Simulation summary

Calculations on AgZn2GaSe4 (Pm) with r2SCAN yield a second-order elastic constant C44 of 17.1 GPa, a second-order elastic constant C55 of 17.6 GPa, a second-order elastic constant C66 of 17.3 GPa, a second-order elastic constant C15 of 1.2 GPa, a second-order elastic constant C25 of 0.0 GPa and a second-order elastic constant C35 of 1.4 GPa.
With r2SCAN, we obtain for Y3RuIr2In2Sn (Amm2) a ΔE_f of -0.7 eV atom⁻¹.
Calculations on K3Y3TeS8 (R-3m) with r²SCAN+rVV10 yield a principal component of the electric field gradient at the potassium site of -1.94 ×10²¹ V/m², a K quadrupolar asymmetry parameter η_Q of 0.23, an absolute value of eQV_zz/h at the potassium nucleus of 2.82 MHz, a highest-frequency K NQR line of 1.42 MHz, a principal component of the electric field gradient at the yttrium site of 2.89 ×10²¹ V/m² and an Y quadrupolar asymmetry parameter η_Q of 0.11.
With r2SCAN, we obtain for Hf5Ru6In (Immm) (remark: metallic, and in good metals electrons carry most of the heat) a bulk modulus divided by modulus of rigidity of 1.97, a speed of longitudinal sound waves of 5.11 km/s, a shear-wave speed c_s of 2.81 km/s, a Debye velocity of 3.13 km/s, a T_Debye of 365 K and a minimum lattice thermal conductivity κ_min of 0.91 W m⁻¹ K⁻¹.
With r²SCAN+SOC, we obtain for BaSr3Sb2O (I4mm) a spin-splitting energy ΔE (VB) of 0.00 meV and a conduction-band spin splitting of 0.00 meV.
With r²SCAN+rVV10, we obtain for Ba6Te5Se (C2/m) an energy above hull (E_hull) of 9 meV per atom, a cohesive energy per atom of 4.53 eV atom⁻¹, a ρ of 5.08 g/cm³ and a ΔH_f (incl. SOC) of -2.146 eV atom⁻¹.
Calculations on RbAc5Se8 (I-4) with r²SCAN+rVV10 yield an energy above hull (E_hull) of 0.0 meV per atom, a cohesive energy per atom of 5.29 eV atom⁻¹, a ρ of 7.35 g/cm³ and a ΔH_f (incl. SOC) of -2.314 eV atom⁻¹.
With HSE06, we obtain for Rb2TaBr4Cl2 (C2/m) a calculated VBM–CBM gap of 1.5 eV.
With r2SCAN, we obtain for AgRhS2 (R3m) a VB1–VB2 splitting of 0.25 eV.
Calculations on La2NiCu3Ga4 (P-4m2) with r2SCAN yield an incompressibility of 95 GPa.
Calculations on K2PdWS4 (Fddd) with r²SCAN+rVV10 yield a principal component of the electric field gradient at the potassium site of -1.48 ×10²¹ V/m², a K quadrupolar asymmetry parameter η_Q of 0.60, an absolute value of eQV_zz/h at the potassium nucleus of 2.16 MHz, a highest-frequency K NQR line of 1.15 MHz, a principal component of the electric field gradient at the tungsten site of -18.7 ×10²¹ V/m² and a W quadrupolar asymmetry parameter η_Q of 0.05.
With r2SCAN, we obtain for Ta5VW2 (I4/mmm) (remark: metallic, and in good metals electrons carry most of the heat) a bulk modulus divided by modulus of rigidity of 3.27, a speed of longitudinal sound waves of 4.30 km/s, a shear-wave speed c_s of 2.00 km/s, a Debye velocity of 2.26 km/s, a T_Debye of 261 K and a minimum lattice thermal conductivity κ_min of 0.70 W m⁻¹ K⁻¹.